Simulation summary

a learned potential, which relaxed it where DFT didn't predicts that AsMnSbTl (P4/nmm, no. 129) has a V (MLIP-relaxed) of 25.68 Å³ per atom, a formation energy ΔEf predicted by a machine-learned interatomic potential (MLIP) for its own relaxed structure of -0.033 eV atom⁻¹ and an energy above the convex hull after relaxation with a machine-learned potential alone of 148 meV/atom.

a learned potential, which relaxed it where DFT didn't predicts that BaBe4N4Pd (P4/mcc, no. 124) has a V (MLIP-relaxed) of 13.85 Å³ per atom, a formation energy ΔEf predicted by a machine-learned interatomic potential (MLIP) for its own relaxed structure of -0.709 eV atom⁻¹ and an energy above the convex hull after relaxation with a machine-learned potential alone of 292 meV/atom.

the learned potential PET-MAD, at its own relaxed structure and not DFT's predicts that F6Si2Te (Pnn2, no. 34) has a V (MLIP-relaxed) of 20.08 Å³ per atom, a formation energy ΔEf predicted by a machine-learned interatomic potential (MLIP) for its own relaxed structure of -2.777 eV atom⁻¹ and an energy above the convex hull after relaxation with a machine-learned potential alone of 53 meV/atom.

a learned potential, which relaxed it where DFT didn't gives F3KPb (R3c, no. 161) a V (MLIP-relaxed) of 18.80 Å³ per atom, a formation energy ΔEf predicted by a machine-learned interatomic potential (MLIP) for its own relaxed structure of -2.561 eV atom⁻¹ and an energy above the convex hull after relaxation with a machine-learned potential alone of 14 meV/atom.

a learned potential, which relaxed it where DFT didn't predicts that Mn2RhSb3 (P63/mmc, no. 194) has a V (MLIP-relaxed) of 24.69 Å³ per atom, a formation energy ΔEf predicted by a machine-learned interatomic potential (MLIP) for its own relaxed structure of 0.397 eV atom⁻¹ and an energy above the convex hull after relaxation with a machine-learned potential alone of 724 meV/atom.

the learned potential PET-MAD, at its own relaxed structure and not DFT's gives RbZnSb2 (P4/nmm) a V (MLIP-relaxed) of 32.48 Å³ per atom, a formation energy ΔEf predicted by a machine-learned interatomic potential (MLIP) for its own relaxed structure of -0.326 eV atom⁻¹ and an energy above the convex hull after relaxation with a machine-learned potential alone of 70 meV/atom.

a learned potential, which relaxed it where DFT didn't gives K3LaSb2 (Ibam, no. 72) a V (MLIP-relaxed) of 44.35 Å³ per atom, a formation energy ΔEf predicted by a machine-learned interatomic potential (MLIP) for its own relaxed structure of -0.707 eV atom⁻¹ and an energy above the convex hull after relaxation with a machine-learned potential alone of 97 meV/atom.

a learned potential, which relaxed it where DFT didn't predicts that B2H2S3 (P-1, no. 2) has a V (MLIP-relaxed) of 17.64 Å³ per atom, a formation energy ΔEf predicted by a machine-learned interatomic potential (MLIP) for its own relaxed structure of -0.274 eV atom⁻¹ and an energy above the convex hull after relaxation with a machine-learned potential alone of 154 meV/atom.

a learned potential, which relaxed it where DFT didn't predicts that IrLu5Sn4 (P4/mcc, no. 124) has a V (MLIP-relaxed) of 24.67 Å³ per atom, a formation energy ΔEf predicted by a machine-learned interatomic potential (MLIP) for its own relaxed structure of -0.648 eV atom⁻¹ and an energy above the convex hull after relaxation with a machine-learned potential alone of 169 meV/atom.

the learned potential PET-MAD, at its own relaxed structure and not DFT's predicts that AsCs3F6 (C2/m, no. 12) has a V (MLIP-relaxed) of 22.56 Å³ per atom, a formation energy ΔEf predicted by a machine-learned interatomic potential (MLIP) for its own relaxed structure of -2.644 eV atom⁻¹ and an energy above the convex hull after relaxation with a machine-learned potential alone of 75 meV/atom.

a learned potential, which relaxed it where DFT didn't gives Be2F3H4Li3 (P3, no. 143) a V (MLIP-relaxed) of 9.66 Å³ per atom, a formation energy ΔEf predicted by a machine-learned interatomic potential (MLIP) for its own relaxed structure of -1.444 eV atom⁻¹ and an energy above the convex hull after relaxation with a machine-learned potential alone of 220 meV/atom.

the learned potential PET-MAD, at its own relaxed structure and not DFT's gives I2PdTe (C2/m, no. 12) a V (MLIP-relaxed) of 35.40 Å³ per atom, a formation energy ΔEf predicted by a machine-learned interatomic potential (MLIP) for its own relaxed structure of -0.271 eV atom⁻¹ and an energy above the convex hull after relaxation with a machine-learned potential alone of 48 meV/atom.